Calculated properties

RbLi2CuS2 (I4/mmm) / r2SCAN / V/N: 21.8 A^3/atom
As₄SiS₈ (#216), under 1 GPa pressure / PBEsol / lowest optical-branch frequency at the BZ center (negative for an imaginary mode): 64.48 cm⁻¹ / mean high-frequency relative permittivity: 11.53 / static refractive index n(0) averaged over directions: 3.396 / birefringence (n_e − n_o): 0.000
Zn₂Sr₃P₄ (#12), fixed Ba₃Zn₂P₄ cell / PBEsol / calculated E_g: 0.00 eV
LuPt2Al3 (P6/mmm) / PET-OMAD-S (machine-learned potential) / formation energy from the elements: -0.90 eV per atom